DFT results

With r2SCAN with HSE06 band edges, we obtain for K on top of SiGe(110) a Schottky barrier Φ_n of 0.793 eV and a Schottky barrier Φ_p of 0.241 eV.